Computed values

| formula | system | theory | remark | result |
|---|---|---|---|---|
| substitutional Cu on the Al site at the Σ5(210)[001] symmetric tilt grain boundary of CsCl-type NiAl | solute coverage 2.73 atoms/nm² | LAK + Landauer transport | the same calculation in r2SCAN missed its lab check on pure metals' clean boundaries; may not be converged | solute contribution to the specific grain boundary resistance 0.101 fΩ m²; Sharvin-corrected specific resistance 0.952 fΩ m²; electron reflection coefficient R (mean) 49.1 %; area-normalised Landauer conductance, G/A 0.5157 ×10¹⁵ S/m² |
| pseudomorphic Si on Si0.75Ge0.25(001) | interstitial H (charge +1; 8.2 Å into the Si0.75Ge0.25 from the interface; nearest its centre are H at 0.0 Å, Si at 1.6 Å and Si at 1.6 Å) in a stack | PBEsol on HSE06 geometries | atoms' shifts narrowly missed their lab check; one small model of the interface | defect-induced initial-state Si 2p binding-energy shift averaged over 2 atoms 1.6 Å from the defect center 0.84 eV; defect-induced Ge 2p BE shift in the initial-state approximation (one atom, 3.0 Å from the defect center) 0.32 eV; defect-induced Si 2p BE shift in the initial-state approximation (one atom, 3.0 Å from the defect center) 0.30 eV; defect-induced initial-state Si 2p binding-energy shift averaged over 4 atoms 3.1 Å from the defect center 0.31 eV; defect-induced Ge 2p BE shift in the initial-state approximation (one atom, 3.9 Å from the defect center) 0.24 eV; defect-induced initial-state Si 2p binding-energy shift averaged over 4 atoms 4.0 Å from the defect center 0.26 eV |
| a shorted capacitor of wurtzite Al0.67Sc0.33N (0001) between Ti-ended TiN(111) electrodes | 8 cation planes thick, ordered alloy with zigzag chains of the rarer cation, rock-salt TiN strained to fit the film, abrupt single-domain model, with 1/3 H added for each outermost cation at its top interface, at the top electrode | TASK on r²SCAN+rVV10 geometries | the same calculation in r2SCAN+rVV10 missed its lab check; the electrode is strained by up to 5.6%; includes any change in the interface's bonding | n-type SBH difference between polarization states (away from minus toward the electrode) -0.75 eV |
| a-Ga2O3 | O atom (bonded to 3 Ga; 3.68 Å from the defect) at interstitial H (charge -1; as H on metal; nearest metals Ga at 1.6 Å, Ga at 2.0 Å, Ga at 2.7 Å, Ga at 2.9 Å and Ga at 2.9 Å) | LAK on r²SCAN geometries | such values missed their lab check; a learned potential made the glass; usually not the lowest form at this charge | C_Q (e²qQ/h) of ¹⁷O 5.73 MHz |